Computed values

- La2Cu7Ga3 in P2/m: r2SCAN meta-GGA imaginary part of the interband dielectric function at 3 eV 9.7, imaginary part of the interband dielectric function at 5 eV 9.0
- Y4Mg3Cu2 in #12: r2SCAN meta-GGA imaginary part of the interband dielectric function at 3 eV 10, imaginary part of the interband dielectric function at 5 eV 3.9
- Ba2Sr2Au in #123: r2SCAN meta-GGA imaginary part of the interband dielectric function at 3 eV 4.2, imaginary part of the interband dielectric function at 5 eV 2.5
- Y3Ni2Cu4 in #12: r2SCAN meta-GGA imaginary part of the interband dielectric function at 0.5 eV 56, imaginary part of the interband dielectric function at 0.75 eV 56, imaginary part of the interband dielectric function at 1 eV 39, imaginary part of the interband dielectric function at 1.25 eV 23, imaginary part of the interband dielectric function at 1.5 eV 22, imaginary part of the interband dielectric function at 2 eV 16
- Nb6VSn in #200: r2SCAN meta-GGA imaginary part of the interband dielectric function at 0.5 eV 112, imaginary part of the interband dielectric function at 0.75 eV 88, imaginary part of the interband dielectric function at 1 eV 67, imaginary part of the interband dielectric function at 1.25 eV 54, imaginary part of the interband dielectric function at 1.5 eV 41, imaginary part of the interband dielectric function at 2 eV 28
- LaPt2GaAl in #129: r2SCAN meta-GGA imaginary part of the interband dielectric function at 3 eV 7.8, imaginary part of the interband dielectric function at 5 eV 8.3
- Ti4GeAsN2 in #187: r2SCAN meta-GGA imaginary part of the interband dielectric function at 3 eV 14, imaginary part of the interband dielectric function at 5 eV 8.9
- Sr3ZnRhO6 in #167: r2SCAN meta-GGA imaginary part of the interband dielectric function at 0.5 eV 1.7, imaginary part of the interband dielectric function at 0.75 eV 0.11, imaginary part of the interband dielectric function at 1 eV 0.01, imaginary part of the interband dielectric function at 1.25 eV 0.35, imaginary part of the interband dielectric function at 1.5 eV 1.9, imaginary part of the interband dielectric function at 2 eV 0.86
- Ca6Ag5Ga in #65: r2SCAN meta-GGA imaginary part of the interband dielectric function at 0.5 eV 97, imaginary part of the interband dielectric function at 0.75 eV 39, imaginary part of the interband dielectric function at 1 eV 14, imaginary part of the interband dielectric function at 1.25 eV 7.4, imaginary part of the interband dielectric function at 1.5 eV 6.4, imaginary part of the interband dielectric function at 2 eV 5.3
- NbPt4Zn3 in #123: r2SCAN meta-GGA imaginary part of the interband dielectric function at 3 eV 13, imaginary part of the interband dielectric function at 5 eV 8.5
- ScTi2InC in #123: r2SCAN meta-GGA imaginary part of the interband dielectric function at 0.5 eV 17, imaginary part of the interband dielectric function at 0.75 eV 14, imaginary part of the interband dielectric function at 1 eV 14, imaginary part of the interband dielectric function at 1.25 eV 13, imaginary part of the interband dielectric function at 1.5 eV 14, imaginary part of the interband dielectric function at 2 eV 19
- Ni5Pt in Cmmm: r2SCAN meta-GGA imaginary part of the interband dielectric function at 3 eV 11, imaginary part of the interband dielectric function at 5 eV 5.0
- Mg2Pd5InSi2 in #127: r2SCAN meta-GGA imaginary part of the interband dielectric function at 0.5 eV 88, imaginary part of the interband dielectric function at 0.75 eV 55, imaginary part of the interband dielectric function at 1 eV 40, imaginary part of the interband dielectric function at 1.25 eV 26, imaginary part of the interband dielectric function at 1.5 eV 14, imaginary part of the interband dielectric function at 2 eV 12
- La3Pd2Al4 in #12: r2SCAN meta-GGA imaginary part of the interband dielectric function at 0.5 eV 71, imaginary part of the interband dielectric function at 0.75 eV 52, imaginary part of the interband dielectric function at 1 eV 41, imaginary part of the interband dielectric function at 1.25 eV 32, imaginary part of the interband dielectric function at 1.5 eV 26, imaginary part of the interband dielectric function at 2 eV 17
- palladseite (Pd17Se15): r2SCAN meta-GGA imaginary part of the interband dielectric function at 0.5 eV 50, imaginary part of the interband dielectric function at 0.75 eV 32, imaginary part of the interband dielectric function at 1 eV 27, imaginary part of the interband dielectric function at 1.25 eV 19, imaginary part of the interband dielectric function at 1.5 eV 16, imaginary part of the interband dielectric function at 2 eV 16
- Ca2GaGe in #38: r2SCAN meta-GGA imaginary part of the interband dielectric function at 0.5 eV 1.9, imaginary part of the interband dielectric function at 0.75 eV 4.4, imaginary part of the interband dielectric function at 1 eV 8.5, imaginary part of the interband dielectric function at 1.25 eV 7.3, imaginary part of the interband dielectric function at 1.5 eV 12, imaginary part of the interband dielectric function at 2 eV 21
- Mg14ZnBi in #38: r2SCAN meta-GGA imaginary part of the interband dielectric function at 3 eV 4.0, imaginary part of the interband dielectric function at 5 eV 0.90
- CaRu4Ge6 in #121: r2SCAN meta-GGA imaginary part of the interband dielectric function at 3 eV 18, imaginary part of the interband dielectric function at 5 eV 11
- La2NiIr3Sb4 in #115: r2SCAN meta-GGA imaginary part of the interband dielectric function at 3 eV 11, imaginary part of the interband dielectric function at 5 eV 8.4
- Y2As in #62: r²SCAN+rVV10 imaginary part of the interband dielectric function at 3 eV 11, imaginary part of the interband dielectric function at 5 eV 8.2
- Ba2Ni3CuSi2 in P3m1: r2SCAN meta-GGA imaginary part of the interband dielectric function at 0.5 eV 19, imaginary part of the interband dielectric function at 0.75 eV 13, imaginary part of the interband dielectric function at 1 eV 15, imaginary part of the interband dielectric function at 1.25 eV 15, imaginary part of the interband dielectric function at 1.5 eV 14, imaginary part of the interband dielectric function at 2 eV 11
- TiRh5Si in P4/mmm: r2SCAN meta-GGA imaginary part of the interband dielectric function at 0.5 eV 77, imaginary part of the interband dielectric function at 0.75 eV 50, imaginary part of the interband dielectric function at 1 eV 40, imaginary part of the interband dielectric function at 1.25 eV 38, imaginary part of the interband dielectric function at 1.5 eV 29, imaginary part of the interband dielectric function at 2 eV 24
- Ba2Ag5Ge3 in P-4m2: r2SCAN meta-GGA imaginary part of the interband dielectric function at 0.5 eV 39, imaginary part of the interband dielectric function at 0.75 eV 42, imaginary part of the interband dielectric function at 1 eV 33, imaginary part of the interband dielectric function at 1.25 eV 25, imaginary part of the interband dielectric function at 1.5 eV 21, imaginary part of the interband dielectric function at 2 eV 22
- Sc4Co3Pt in R-3m: r2SCAN meta-GGA imaginary part of the interband dielectric function at 0.5 eV 6.5, imaginary part of the interband dielectric function at 0.75 eV 6.2, imaginary part of the interband dielectric function at 1 eV 12, imaginary part of the interband dielectric function at 1.25 eV 17, imaginary part of the interband dielectric function at 1.5 eV 17, imaginary part of the interband dielectric function at 2 eV 20
- LaInGe in #156: r2SCAN meta-GGA imaginary part of the interband dielectric function at 0.5 eV 45, imaginary part of the interband dielectric function at 0.75 eV 29, imaginary part of the interband dielectric function at 1 eV 22, imaginary part of the interband dielectric function at 1.25 eV 21, imaginary part of the interband dielectric function at 1.5 eV 19, imaginary part of the interband dielectric function at 2 eV 19
- Li6CrH8 in Fm-3m: r2SCAN meta-GGA imaginary part of the interband dielectric function at 0.5 eV 13, imaginary part of the interband dielectric function at 0.75 eV 6.9, imaginary part of the interband dielectric function at 1 eV 2.6, imaginary part of the interband dielectric function at 1.25 eV 0.60, imaginary part of the interband dielectric function at 1.5 eV 0.35, imaginary part of the interband dielectric function at 2 eV 0.52
- Sc2ZrAg6 in C2/m: r2SCAN meta-GGA imaginary part of the interband dielectric function at 0.5 eV 76, imaginary part of the interband dielectric function at 0.75 eV 39, imaginary part of the interband dielectric function at 1 eV 26, imaginary part of the interband dielectric function at 1.25 eV 25, imaginary part of the interband dielectric function at 1.5 eV 22, imaginary part of the interband dielectric function at 2 eV 15
- La2TlGe2 in P4/mbm: r2SCAN meta-GGA imaginary part of the interband dielectric function at 3 eV 14, imaginary part of the interband dielectric function at 5 eV 8.2
- Hf2TiRh in #123: r2SCAN meta-GGA imaginary part of the interband dielectric function at 3 eV 11, imaginary part of the interband dielectric function at 5 eV 12
- Nb2BS in #194: r2SCAN meta-GGA imaginary part of the interband dielectric function at 3 eV 12, imaginary part of the interband dielectric function at 5 eV 12
- BaPdSi in #14: r2SCAN meta-GGA imaginary part of the interband dielectric function at 3 eV 8.6, imaginary part of the interband dielectric function at 5 eV 5.9
- Nb2AuC in #160: r2SCAN meta-GGA imaginary part of the interband dielectric function at 3 eV 20, imaginary part of the interband dielectric function at 5 eV 11